Simulation summary

## UZn2Ge2 [I4/mmm]
GGA-PBEsol results
mean density of states in a window of roughly ±0.2 eV centred on EF: 1.178 states/eV per atom
spin polarization near the Fermi level: 67.40 %
maximum spin magnetic moment on a single atom: 1.984 μB

## Hg5ZnS2Te4 [P3m1], +1% uniaxial strain along [1-100]
r²SCAN results
mean transverse normal strain: -0.354 %

## FeSi4O4 [Cmmm]
r2SCAN+rVV10 results
crystal density: 3.679 g cm⁻³
mean nearest-neighbour distance: 1.788 Å
unit-cell parameter a: 6.950 Å
lattice parameter b: 10.96 Å
cell length c: 2.753 Å
d_avg (Si site to first-shell neighbours): 1.742 Å

## ScAl4N5 [Immm], -1.2% biaxial strain in the (001) plane
r²SCAN results
longest Al–X distance (X = first-shell neighbor): 2.096 Å
strain component in the direction normal to (001): 0.417 %

## Zn2BiI [P4/mmm]
WC results
mean density of states in a window of roughly ±0.2 eV centred on EF: 0.303 states/eV per atom
mean carrier speed at the Fermi energy: 9.297 10⁵ m/s
C11: 65.76 GPa
C12: 89.11 GPa
C13: 26.39 GPa
C33: 126.3 GPa

## V2PdAuS4 [P312]
PET-MAD-S 1.6 (machine-learned potential) results
E_form: -0.86 eV per atom

## Nb2V3Ru3 [Cmmm]
WC results
mean density of states in a window of roughly ±0.2 eV centred on EF: 0.880 states/eV per atom

## Y4Si5Ge [C2/m], -0.5% uniaxial strain along [001]
r²SCAN results
volume: 20.2 Å^3/atom

## CoNb6 [I4/mmm], +1.5% uniaxial strain along [001], other dimensions held
WC results
mean density of states in a window of roughly ±0.2 eV centred on EF: 1.115 states/eV per atom

## C4H6N6Se3 [C2/c]
rVV10 results
E_form: 0.05 eV per atom

## Mn3GeSn2 [P6/mmm], spins ferromagnetic
r²SCAN results
E_form: -0.03 eV per atom

## WCo7 [Fm-3m], +2% biaxial strain in the (001) plane, other dimensions held
PBEsol+DMFT results
maximum dynamically screened moment of a d shell in the paramagnetic state: 0.987 μB
maximum short-time (τ = 0) d-shell moment: 1.703 μB
quasiparticle mass enhancement: 1.973

## Co2PtGaGe [Amm2], at 6 GPa
GGA-PBEsol results
volume: 14.1 Å^3/atom

## CoPb [C2/m], on the lattice of CoSn
GGA-PBEsol results
mean density of states in a window of roughly ±0.2 eV centred on EF: 0.769 states/eV per atom

## SrCuSe2 [P4/mmm]
SevenNet-0 (machine-learned potential) results
K0: 45 GPa

## LuInCu2Te4 [P2/m]
HSE results
calculated direct band gap: 0.646 eV
median photon energy hν for optical transitions: 3.783 eV